DFT results

| formula | symmetry | method | magnetic moment [μB/atom] |
|---|---|---|---|
| trigonal PuRhZnO6 | P-31c | r2SCAN | 0.00 |